First-principles data

single Ru adatom on monolayer h-BN under 1.5% of biaxial tension / HSE06+D3(BJ)//r²SCAN+rVV10 (remark: the same calculation in r2SCAN+rVV10 missed its lab check on metal adatoms) / E_ads (vs. isolated atom, negative = bound): -0.896 eV
iron adatom on titanium (0001) / RPBE (remark: the same calculation in r2SCAN+rVV10 missed its lab check on metal adatoms; functionals disagree on its spin) / E_ads (vs. isolated atom, negative = bound): -3.853 eV
single Rh adatom on one-layer WS₂ / rev-vdW-DF2 (remark: the same calculation in r2SCAN+rVV10 missed its lab check on metal adatoms) / E_ads (vs. isolated atom, negative = bound): -2.992 eV
single Al atom adsorbed on the W(110) surface at a biaxial tensile strain of 1.5% / RPBE (remark: the same calculation in r2SCAN+rVV10 missed its lab check on metal adatoms) / E_ads (vs. isolated atom, negative = bound): -3.739 eV
a single Co adatom on Al(111) with Zn in a quarter of its top layer / DFT (PBEsol) (remark: the same calculation in r2SCAN+rVV10 missed its lab check on metal adatoms; a lower site may have been missed; the adatom is metastable, as it's lower once it enters or rearranges the surface; functionals disagree on its spin; the added element's arrangement is assumed) / E_ads (vs. isolated atom, negative = bound): -4.301 eV
a single Co adatom on one layer of pseudomorphic Co on Ru(0001) / RPBE (remark: the same calculation in r2SCAN+rVV10 missed its lab check on metal adatoms; it's partly embedded in the top layer; the added element's arrangement is assumed) / E_ads (vs. isolated atom, negative = bound): -3.569 eV
a single Ge adatom on bare AlN(10-10) / rev-vdW-DF2 (remark: not checked against measurements) / E_ads (vs. isolated atom, negative = bound): -3.000 eV
a single Na adatom on Si(111), with one Cl on each top Si atom / r²SCAN+rVV10 (remark: this method missed its lab check on metal adatoms; may depend on the cell and k-mesh) / E_ads (vs. isolated atom, negative = bound): -2.014 eV